[GGA-PBEsol] trigonal KMnSbI6 (P312, no. 149), neutral K interstitial, 27-atom supercell: highest spin magnetic moment among all atomic sites = 4.354 μB